DFT results

Crystal; Symmetry; Case; Method; Remark; Result; experimental value
monoclinic Rb₂AsSiH; P2₁/m, monoclinic; -; DFT (PBEsol); without LO-TO splitting; maximum zone-center phonon frequency (no LO-TO splitting) 1701 cm-1; -
cubic ordered Mg₀.₂₅Zn₀.₇₅S; P4̄3m, cubic; -; DFT (PBEsol); -; "hole effective mass (harmonic mean over directions) 0.418 m₀; VRH shear modulus G 28.65 GPa; E_Hill 75.97 GPa; elastic constant C11 95.86 GPa; elastic constant C12 61.14 GPa"; -
NbNi7; Fm-3m; -; MS-PBEl; -; net magnetization 0.3 μ_B/atom; -
stibnite Sb₂S₃; -; -; r2SCAN+rVV10; -; electron effective mass m* 0.40 m₀; -
Rb2K2Ag2AsP; P1; P1 order with 50% unlike pairs; MACE-MPA-0 (machine-learned potential); -; heat of formation -0.4 eV/atom; -
tetragonal CaO₂; I4/mmm, tetragonal; at 8 GPa; hybrid DFT (HSE06); -; "lattice parameter a 3.233 Å; c 6.434 Å; calculated density 3.560 g/cm3; average nearest-neighbor distance ⟨dNN⟩ 1.779 Å; shortest Ca–neighbor distance in the first coordination shell 2.401 Å; largest Ca–ligand distance in the first coordination shell 2.483 Å"; "CaO2 (C11, I4/mmm) at ambient pressure: a = 3.54, c = 5.91 Å; CaO2 (I4/mmm) at ambient pressure: density = 3.23 g/cm³"
Fe3In4; C2/m; at 16 GPa; SCAN+rVV10; -; "N(E) within ~0.4 eV of EF 0.545 states/eV per atom; maximum site-projected spin moment 2.304 μB"; -
C4H4GaI3N2; P-1; -1.6% biaxial strain in the (001) plane; rVV10; -; "E_strain 0.647 meV/atom; average in-plane normal stress (+ tensile, − compressive) -0.334 GPa"; -
trigonal SnHg₃Pb₂S₆; P3m1, trigonal; -; PET-OMat-S (machine-learned potential); -; frequency of the lowest Γ-point optical mode (negative values denote imaginary frequencies) -98.16 cm-1; -
Ba2PdLi3Ga4; P-4m2; -; WC; doubtful: it includes the strain energy of another functional's geometry; heat of formation -0.3 eV/atom; -
BaCo2O3; Cmmm; -; DFT (PBEsol); -; net magnetization 0.4 μ_B/atom; -
orthorhombic Zn₃IrHf₄; Pmmm, orthorhombic; -; DFT (PBEsol); without LO-TO splitting; maximum zone-center phonon frequency (no LO-TO splitting) 209 cm-1; -